First-principles data

Ru monomer on Mo(110) with a quarter of the first-layer atoms replaced by Zn; RPBE (remark: not checked against measurements; the added element's arrangement is assumed); lowest hopping diffusion barrier: 1.187 eV; activation barrier for atomic exchange between the adatom and the surface layer: 0.910 eV
a single Ga adatom on bare GaN(10-10); DFT-PBEsol (remark: the same calculation in r2SCAN+rVV10 missed its lab check on barriers); lowest hopping diffusion barrier: 0.301 eV; E<sub>d</sub> (hopping, second easiest direction): 0.989 eV
a single Mo adatom on Cu(111) under 1.5% of biaxial tension; r2SCAN+rVV10 (remark: not checked against measurements); lowest hopping diffusion barrier: 0.024 eV
individual Al adatom on the (2×1) reconstruction of Si(100) with all dimer atoms singly Cl-terminated; rev-vdW-DF2 (remark: the same calculation in r2SCAN+rVV10 missed its lab check on barriers; a lower site between the capping atoms may have been missed); lowest hopping diffusion barrier: 0.332 eV
one adsorbed Rh atom on the bare (10-10) surface of AlN; rev-vdW-DF2 (remark: the same calculation in r2SCAN+rVV10 missed its lab check on barriers); lowest hopping diffusion barrier: 0.464 eV; E<sub>d</sub> (hopping, second easiest direction): 1.233 eV
single H adatom on bare rutile TiO2(110); rev-vdW-DF2 (remark: the same calculation in r2SCAN+rVV10 missed its lab check on barriers; depends on the slab's thickness); lowest hopping diffusion barrier: 1.103 eV; E<sub>d</sub> (hopping, second easiest direction): 2.180 eV
Co adatom on Ag(111); DFT-PBEsol (remark: the same calculation in r2SCAN+rVV10 missed its lab check on barriers); lowest hopping diffusion barrier: 0.071 eV
a single Ru adatom on Co(0001) with Ru in a quarter of its top layer; RPBE (remark: not checked against measurements; the added element's arrangement is assumed); lowest hopping diffusion barrier: 0.374 eV